First-principles data

Pt$_2$Au(0001) surface in P$\bar{3}$m1, 7.0 Å thick by rVV10+SOC => work function 6.07 eV
Cd3ZnSn2O8 in Pm by r²SCAN => calculated widest gap near the Fermi level 1.250 eV, calculated gap between filled and empty levels 1.250 eV
Y$_3$AuZn$_2$(11$\bar{2}$0) surface in P$\bar{3}$m1, 7.5 Å thick by r²SCAN => surface energy 1.14 J/m²
Li$_3$SrNb$_4$O$_{12}$ in Im$\bar{3}$, neutral Li-site vacancy (V$_{Li}$), 40-atom supercell, elemental reference states by r2SCAN+rVV10 => formation energy 2.30 eV
CaNiO$_3$ in I4/mcm by vdW-DF2 => density of states within about 0.2 eV of the Fermi level 1.152 states/eV per atom, largest spin moment on one atom 0.002 μB
LaPbO in P4/nmm by TM (remark: doubtful) => density of states within about 0.4 eV of the Fermi level 0.272 states/eV per atom
beta-indium monoselenide, isolated sheet, 2 monolayers by rev-vdW-DF2 => ionization energy 5.86 eV
Zr$_5$Rh$_2$Pt in Fmmm, neutral interstitial B (B$_{i}$), supercell of 32 atoms by HSE12s => density of states within about 0.4 eV of the Fermi level 0.848 states/eV per atom